Co$_4$Nb$_4$Si$_3$Ge (P$\bar{4}$3m)
functional: DFT (PBEsol)
remark: doubtful
static dielectric constant: 34

KRbN$_6$ (I422)
functional: DFT (PBEsol)
static dielectric constant: 6

Cd$_2$Mg$_2$Cs$_4$SbAs$_3$ (Fmm2)
functional: DFT (PBEsol)
remark: doubtful
static dielectric constant: 15

ZnMg$_3$Se$_4$ (P$\bar{4}$3m)
functional: SOGGA
static dielectric constant: 8

Zn$_2$CaCs$_2$Se$_3$S (Cm)
functional: DFT (PBEsol)
static dielectric constant: 11

Zn$_3$Si$_2$GeP$_6$ (C2)
functional: DFT (PBEsol)
remark: doubtful
static dielectric constant: 13

Cu$_2$MgSiS$_2$Te$_2$ (Fmm2)
functional: DFT (PBEsol)
remark: doubtful
static dielectric constant: 12

AgZnMgF$_5$ (Cmc2$_1$)
functional: DFT (PBEsol)
static dielectric constant: 7